Formula; System; Method; Mean distance from Si to 3 N neighbours (for the defect's Si) [Å]
wurtzite AlN; S-Si pair (S_N–Si_Al), defect charge 0, near-Cs geometry, strictly C1; PBEsol at r2SCAN's lattice; 1.818